Computed values

Task: estimate the DFT-r2SCAN result for Ni substituting for Au (site 2 of 2) in Tl2Au4S3 in Pmmn (1 in 16).
Answer: cell parameter a 7.570 Å, unit-cell parameter b 12.15 Å, length of lattice vector c 4.750 Å, average distance from the impurity site to the 2 nearest atoms 2.180 Å and relative change in mean atomic volume -1.476 %

Task: estimate the PBEsol+U result for the (101̄0) face of MgZn₂F₆ in P3̄1m (17.7 Å film) (remark: doubtful: it includes the strain energy of another functional's geometry).
Answer: surface energy γ 0.8 J/m2

Task: estimate the DFT-HSE06 result for a neutral Ag vacancy in Ca2NiAgC in P4/mmm (30-atom cell, from the pure elements) (remark: doubtful: it includes the strain energy of another functional's geometry).
Answer: energy of formation 0.3 eV

Q: What does optB88-vdW give for a S_N center (site 3 of 7) in Y₂Sc₃In₂N₇ in R3m (1 in 21)?
A: The calculated maximum bandgap in the neighbourhood of the Fermi energy is 0.731 eV and the calculated highest occupied to lowest unoccupied eigenvalue gap is 0.000 eV.

Q: What does DFT-PBEsol give for the (001) face of BaHfS₃ in Pnma (6.9 Å film)?
A: The nearest-neighbor distance averaged over all atoms is 2.539 Å, the z_max − z_min of the slab's atomic positions is 6.191 Å and the smallest interatomic separation is 2.331 Å.

Q: What does PET-OMAD-S (machine-learned potential) give for ZnTiN₂ in Pna2₁?
A: The volume per atom is 12 Å^3/atom.

Task: estimate the DFT-r2SCAN result for the (112̄0) face of ordered ScTe₀.₅Se₀.₅ in P6₃/mmc (9.7 Å film).
Answer: nearest-neighbor distance averaged over all atoms 2.675 Å, z_max − z_min of the slab's atomic positions 8.494 Å and smallest interatomic separation 2.566 Å

Q: What does DFT-r2SCAN give for LaPd₉In₂ in P4/mmm?
A: The cell parameter a is 4.107 Å and the length of lattice vector c is 12.00 Å.

Q: What does PET-OMat-S (machine-learned potential) give for CsAgBr₃ in I4/mmm?
A: The Voigt–Reuss–Hill shear modulus is 4.48 GPa, the isotropic Young's modulus in the Voigt–Reuss–Hill (VRH) scheme is 11.80 GPa, the highest Γ-point phonon frequency of the simulation cell is 211.0 cm⁻¹, the ν (Hill average) is 0.316, the longitudinal sound velocity vl (polycrystalline) is 1.914 km/s and the speed of sound (shear waves, polycrystal) is 0.992 km/s.

Q: What does optB88-vdW give for a two-dimensional structure of ordered In₀.₅Ga₀.₅Te in P3̄m1 (1 layer) (remark: doubtful)?
A: The conduction band minimum below the vacuum level is 4.2 eV.

Q: What does rMS-RPBEl give for the (100) face of La₂NTe in P4/nmm (9.4 Å film)?
A: The DOS within ~0.2 eV of EF is 0.642 states/eV per atom.

Q: What does DFT-PBEsol give for the (110) face of ordered Ba₂.₅Ca₀.₅Mg₂ in P4/mmm (12.2 Å film)?
A: The electron work function is 2.5 eV.